Computed values

We ran PBE0-D3(BJ)/SMD//B3LYP-D4 on the aqueous cleavage of the Si-N bond of Si(NH2)3-NHBH2 (a cluster model of SiBN) by OH⁻ (3 further explicit waters, etchant at 1 mol/L, associative path) (remark: this method missed its lab check; the change with temperature is unreliable; ωB97M-V's Si-N barriers are far below those from measured etch rates) and found that its log10 of the Eyring rate per bond in s⁻¹ (80 °C, 1 mol/L of etchant) is 1.1.
We ran HSE06 ΔSCF on r2SCAN geometries on non-crystalline In–Ga–Zn oxide with [In]:[Ga]:[Zn] = 2:2:1 (defect-free quenched configuration #7) (remark: such values missed their lab check; a learned potential made the glass) and found that its change in the mean binding-energy difference O 1s less In 3d (relative to crystalline In2O3) is 0.03 eV, its change in the mean binding-energy difference O 1s less Ga 2p (relative to crystalline β-Ga2O3) is -0.31 eV and its change in the mean binding-energy difference O 1s less Zn 2p (relative to crystalline ZnO) is -0.24 eV.
We ran HSE06//r2SCAN+rVV10 on the reaction F(g) → F(surface) on initially unpassivated InP(110) with fluorine adsorbed to an areal density of 8.2 atoms/nm² (1.47 nm^2 surface supercell) (remark: r2SCAN+rVV10 missed its lab check on metals; a rebuilt layer, which a real surface needn't reach) and found that its mean reaction energy (from zero up to this coverage) is -4.11 eV.
We ran PBE0-D3(BJ)//ωB97X-D3(BJ) on the gas-phase protolysis Pt(MeCp)(CH3)3 + CH3OH → Pt(CH3O)(CH3)3 + MeCpH (MeCpH: 1-methylcyclopentadiene) (remark: the same calculation in ωB97M-V missed its lab check on activation energies; the saddle lies below the separated products) and found that its activation enthalpy at 298 K (from separated reactants, singlet path) is 74.5 kJ/mol.
We ran PBE0-D3(BJ)//ωB97X-D3(BJ) on the polar dissociation of an isolated InClI<sub>2</sub> molecule to InClI⁺ and I⁻ by electron impact (remark: not checked against measurements) and found that its thermochemical threshold energy at 0 K is 7.34 eV.
We ran HSE06 on a Fe substitutional on Al in alpha-aluminum oxide (global-minimum configuration found for each charge state) (remark: the supercell may bias an open shell's anisotropy; not checked against measurements) and found that its slope of the formation energy with tensile biaxial strain in the (001) plane (charge +1, Fermi level at the valence band top) is 72 meV/%, its slope of the formation energy with tensile strain under uniaxial stress along [100] (charge +1, Fermi level at the valence band top, minimum over orientations) is 17 meV/% and its slope of the formation energy with tensile strain under uniaxial stress along [100] (charge +1, Fermi level at the valence band top, maximum over orientations) is 37 meV/%.
When tetragonal P42/nmc HfO<sub>2</sub> with Ba and Nb substituting 3.12% and 6.25% of the cations, respectively (fully relaxed Hf<sub>29</sub>Nb<sub>2</sub>BaO<sub>64</sub> supercell, one special quasi-random structure) is calculated with r2SCAN+rVV10 (remark: not checked against measurements; the tetragonal cell is distorted, and is tetragonal only on average), the shortest edge of the pseudocubic cell is 5.091 Å, the middle edge of the pseudocubic cell is 5.093 Å and the longest edge of the pseudocubic cell is 5.168 Å.
When the reaction Rh(acac)(cod)* → Rh(cyclo[CH2CH2CHCHCH2CHCHCH])(acac)* + H* on Rh(211) (acac: acetylacetonate, cod: 1,5-cyclooctadiene) is calculated with RPBE//rev-vdW-DF2, the activation barrier from the adsorbed reactant is 1.21 eV and the energy of the transition state relative to the gas-phase reactant is 1.31 eV.
When a pair made of F in an interstitial position and a lattice vacancy in diamond-cubic germanium in Fd-3m, No. 227 (at the measured lattice, charge -2, spin 1/2, about C1 symmetry, nucleus: Ge with 3 Ge at 2.47 to 2.54 Å and 1 F at 2.75 Å, 3.24 Å from the atom with the most spin) is calculated with DD-PBE0 on HSE06 geometries (remark: probably depends on the cell's size; sensitive to the k-mesh; the isotropic part lacks core polarization), the isotropic ⁷³Ge hyperfine coupling a is -159 MHz and the axial ⁷³Ge hyperfine coupling b (A∥ = a + 2b) is -4.53 MHz.
We ran r2SCAN with semicore states on an O atom (bonded to 1 In, 1 Ga and 1 Zn at 1.84 to 2.22 Å) in non-crystalline In–Ga–Zn oxide with [In]:[Ga]:[Zn] = 1:3:2 (defect-free quenched configuration #3) (remark: such values missed their lab check; a learned potential made the glass) and found that its quadrupole coupling C_Q of ¹⁷O is 4.96 MHz.
We ran PBEsol ΔSCF on r2SCAN+rVV10 geometries on a surface O atom (bonded to Hf, and to Si of the adsorbate; accepting an H bond from O; level with the adsorbate-free surface's top heavy atom) beside the adsorbed product of the step O-H* + SiMe3(NMe2) → O-SiMe3* + HNMe2 on amorphous HfO2 with 6.7 OH per nm² (coverage 0.84 per nm²) (remark: its lab check passed, but had no case like this; one small patch, and a learned potential made the glass; the product may have lower forms) and found that its core-level O 1s binding energy (from the vacuum level of the adsorbate-free surface, calibrated to one measured line) is 534.99 eV and its core-level O 1s binding-energy shift (relative to the substrate's own line) is 0.48 eV.
We ran ωB97M-V/C-PCM//B3LYP-D4 on the aqueous reaction H2O + Zr(OH)3(NHZrF3) → Zr(OH)3(NH2) + ZrF3(OH) (undissociated molecules at 1 mol/L in pure water, no explicit solvent) (remark: checked against only a few measurements) and found that its Gibbs energy of reaction at 25 °C is -47.9 kJ/mol.
We ran B2GP-PLYP-D3(BJ)//ωB97X-D3(BJ) on the gas-phase dissociative electron attachment e⁻ + MnH(CO)2 → MnH(CO)⁻ + CO (remark: not checked against measurements; a ground state's spin is unsure; spin-contaminated) and found that its thermochemical threshold energy at 0 K is 0.11 eV.
We ran PBEsol on rescaled r2SCAN geometries on a freestanding 1.12 nm thick membrane with (10-10) surface orientation, made of hexagonal molybdenum phosphide (MoP) in P-6m2, No. 187 ([0001] transport at 300 K, asymmetrically terminated film of 8 atomic planes, P-terminated top side decorated with ordered Cl adatoms at an areal density of 9.7 nm⁻²) (remark: not checked against measurements; the adsorbed atoms are so close that they probably repel and overlap) and found that its ballistic conductance per width is 7.47 G₀/nm, its ballistic conductance per cross-sectional area is 0.520 ×10¹⁵ S/m², its ratio to the bulk's ballistic conductance per area is 0.686, its ratio to the bulk's conductivity (at the same constant relaxation time) is 0.392 and its ratio to the clean film's ballistic conductance (along the same crystal direction) is 0.847.
We ran LAK on r2SCAN geometries on an O atom (bonded to 3 Ga; 2.89 Å from the defect) at an O vacancy (charge 0; the missing O was bonded to 3 Ga; nearest metals Ga at 1.4 Å, Ga at 1.6 Å, Ga at 2.1 Å, Ga at 3.0 Å and Ga at 3.4 Å) in non-crystalline Ga<sub>2</sub>O<sub>3</sub> (remark: such values missed their lab check; a learned potential made the glass) and found that its quadrupole coupling C_Q of ¹⁷O is 4.48 MHz.
When rock salt yttrium monotelluride (relaxed using the r2SCAN functional) is calculated with PBEsol + Boltzmann transport with a constant mean free path (remark: the same calculation in r2SCAN missed its lab check; without dispersion, so weakly bound layers or chains may lie too far apart; the lattice has imaginary phonons at 295 K in one or more functionals), the apparent carrier density from the size of the mean Hall coefficient at 295 K is 2.15 ×10²² cm⁻³ and the Hall mobility at 295 K per nm of mean free path is 2.40 cm²/(V s).
We ran r2SCAN+rVV10//rev-vdW-DF2 on conversion of the ring species cyclo[CCHCHCHCHCH]* to cyclo[CCCHCHCHCH]* with release of H* onto Ir(111) (remark: not checked against measurements) and found that its reaction energy (each species adsorbed separately) is 0.37 eV.
When SnBr4 adsorbed on α-cristobalite SiO2(101) with 4.9 single silanols per nm² (coverage 0.61 per nm², intact) is calculated with r2SCAN+rVV10, the net Bader charge on the adsorbate is 0.02 e and the vacuum level shift on adsorption is 0.34 eV.
When Si(OH)<sub>2</sub>F-OSi(OH)<sub>3</sub> + NH<sub>2</sub>OH(aq) (Si–O cleavage, attack via the etchant's O, SiO<sub>2</sub> cluster model) (3 additional explicit water molecules, 1 M etchant, associative mechanism) is calculated with LC-ωPBE-D3(BJ)/SMD//B3LYP-D4 (remark: this method missed its lab check), the Gibbs energy of the reactant complex relative to the separated reactants (25 °C) is 4.8 kJ/mol, the Gibbs energy of the first transition state relative to the separated reactants (Si-O forms, 25 °C) is 27.7 kJ/mol, the Gibbs energy of the first intermediate relative to the separated reactants (adduct, 25 °C) is 5.8 kJ/mol, the Gibbs energy of the second intermediate relative to the separated reactants (adduct, 25 °C) is 69.0 kJ/mol, the Gibbs energy of the third transition state relative to the separated reactants (Si-O breaks, 25 °C) is 75.9 kJ/mol and the Gibbs energy of the product complex relative to the separated reactants (25 °C) is 36.8 kJ/mol.
We ran HSE06 on wurtzite Ga<sub>0.75</sub>Sc<sub>0.25</sub>N alloyed with Gd at 2.08% of the cation sites (fully relaxed Ga<sub>35</sub>Sc<sub>12</sub>GdN<sub>48</sub> supercell, one special quasi-random structure) (remark: not checked against measurements) and found that its longitudinal sound speed along c at open circuit is 7.25 km/s.
When the gas-phase dissociation NiHBr → NiBr + H is calculated with CCSD(T)//ωB97X-D3(BJ) (remark: not checked against measurements), the bond dissociation energy at 0 K is 2.31 eV.
We ran HISS on Rh in an interstitial position in 4H-silicon carbide (total magnetic moment 1 μB for q = 0 and 0 μB for q = -1) (remark: such values missed their lab check) and found that its emission width at 0 K (electron capture at charge 0) is 0.29 eV.
When interstitial F in amorphous In-Zn oxide (In:Zn = 1:3) (at a site where it rests at charge -1 as a fluoride ion, with F bonded to Zn at 1.96 Å, Zn at 2.05 Å, Fermi level at the conduction band minimum, against ½F2) is calculated with DD-PBE0 (remark: a learned potential made the glass; not checked against measurements; one site in one model), the formation energy (charge -1) is -2.93 eV.
We ran r2SCAN with semicore states on an In atom (bonded to 5 O at 2.06 to 2.32 Å) in non-crystalline In–Ga–Zn oxide with [In]:[Ga]:[Zn] = 3:1:1 (defect-free quenched configuration #1) (remark: such values missed their lab check, which had only other elements; a learned potential made the glass; the sign means little, as η is near 1) and found that its quadrupole coupling C_Q of ¹¹⁵In is -240 MHz.
When a non-bridging O bonded to one Si near the a-SiO<sub>2</sub>/1L MoS<sub>2</sub> interface (0.5 angstroms inside the SiO<sub>2</sub> (amorphous) from interface 1) is calculated with HISS (remark: one site in one model; includes a wider rearrangement of the stack; not converged with the cell's size; the same calculation in HSE06 missed its lab check), the effective correlation energy U (charge 0) is -0.59 eV.
We ran LDA on antipolar orthorhombic Hf<sub>0.5</sub>Zr<sub>0.5</sub>O<sub>2</sub> (space group Pbca) in which gadolinium and scandium substitute for 3.12% and 3.12% of the cations, respectively, and 1.56% of the oxygen sites are left empty to compensate (fully relaxed Hf<sub>15</sub>Zr<sub>15</sub>GdScO<sub>63</sub> supercell, one special quasi-random structure) (remark: not checked against measurements) and found that its energy relative to the polar Pca21 phase is -13.1 meV per formula unit.
When a Pca2_1 Hf<sub>0.5</sub>Zr<sub>0.5</sub>O<sub>2</sub> (011) slab in vacuum (4 cation layers) (spontaneous polarization along c, Hf and Zr on alternating atomic planes, 1 F⁻ per 37 Å² added at the positive surface with an equal number of O exchanged for F at the negative one) is calculated with one-shot HSE06 on r2SCAN+rVV10 orbitals and geometries (remark: not checked against measurements; the k-mesh can miss a band edge), the ionisation energy (polarization's positive face) is 9.14 eV, the ionisation energy (polarization's negative face) is 7.27 eV, the electron affinity (polarization's positive face) is 3.62 eV, the electron affinity (polarization's negative face) is 1.75 eV and the computed band gap (counting any surface states) is 5.52 eV.
We ran HSE06 on r2SCAN+rVV10 geometries on ZrO<sub>2</sub> (polar orthorhombic Pca2₁) doped with Ba on 3.12% of the cation sublattice and charge-balanced by vacancies on 1.56% of O sites ((111)-oriented film at +3% epitaxial strain, biaxial, one Zr<sub>31</sub>BaO<sub>63</sub> special quasirandom structure, uniform switching through the Pbcm phase, oxygen ions passing through the cation planes) (remark: not checked against measurements) and found that its switching barrier is 177.8 meV per formula unit.
We ran ωB97M-V//ωB97X-D3(BJ) on the polar dissociation of an isolated ZrF<sub>2</sub>Cl<sub>2</sub> molecule to ZrFCl<sub>2</sub>⁺ and F⁻ by electron impact (remark: not checked against measurements) and found that its thermochemical threshold energy at 0 K is 11.12 eV.
When vacancy-compensated Lu-doped HfO<sub>2</sub> (monoclinic, P21/c) with 6.25% Lu on cation sites and 1.56% vacancies on O sites (fully relaxed Hf<sub>30</sub>Lu<sub>2</sub>O<sub>63</sub> supercell, one special quasi-random structure) is calculated with PBEsol (remark: not checked against measurements), the shortest edge of the pseudocubic cell is 5.113 Å, the middle edge of the pseudocubic cell is 5.186 Å and the longest edge of the pseudocubic cell is 5.282 Å.
We ran r2SCAN on 4H-SiC (P63mc) with P on 1.56% of the Si sites (7.6×10²⁰ cm⁻³) (periodic array of neutral dopants, site beside 4 C (quasi-cubic), at the undoped r2SCAN lattice, site symmetry 3m, no spin-orbit coupling) (remark: not checked against measurements; another form is close in energy, and other methods may prefer it) and found that its Fermi level above the conduction band edge (undoped host with as many electrons in jellium) is 0.290 eV.
When gaseous FeCpCl(CO)2 (name: dicarbonylchloro(cyclopentadienyl)iron) is calculated with ωB97M-V without VV10//ωB97X-D3(BJ) (remark: not checked against measurements), the mean static electronic polarizability is 17.7 Å³.